Simulation summary

At the rev-vdW-DF2 level, NH3 adsorbed on Rh(211) precovered with 1.7 (Cp) per nm² (1.78 nm² cell) (remark: this method missed its lab check on clean surfaces; the search may have missed a lower arrangement of the layer) shows a binding energy to the surface (negative if bound) of -1.00 eV.
At the rev-vdW-DF2 level, MoO2Cl2(ads) on Cl-precovered Mo(321) with an Cl areal density of 7.2 × 10^14 cm⁻² (1.11 nm² cell) (remark: this method missed its lab check on clean surfaces; the layer rearranges into a higher form than its reference, and a lower one may exist) shows a binding energy to the surface (negative if bound) of -3.41 eV.